Computed values

Within DFT (PBEsol), ordered Ta8Al0.5Ga0.5 (C2/m) is found to have a density of 15.80 g/cm³, a mean distance to the nearest neighbour of 2.819 Å, a lattice constant c of 6.723 Å, a mean distance from Al to its 8 nearest neighbours of 2.827 Å and a mean distance from Ga to its 8 nearest neighbours of 2.820 Å.